Simulation summary

ordered Ta1.5Nb1.5CN2 (Cm) by MACE-MPA-0 (machine-learned potential) => enthalpy of formation -0.9 eV/atom
AgInAsI (R3m), (11-20) face, 4.3 Å slab by LDA => electron affinity (EA) 3.8 eV
NiAl5 (Cmmm) by revPBE => near-Fermi-level density of states (DOS, window half-width ≈ 0.2 eV) 0.451 states/eV per atom
Sn3PbTe4 (Pm-3m), As substituting for Te (next to 6 Sn), 1 in 16 by PBE => lattice parameter a 6.409 Å, mean dopant–neighbour distance over the 6 closest atoms 3.011 Å, relative change in volume per atom -2.228 %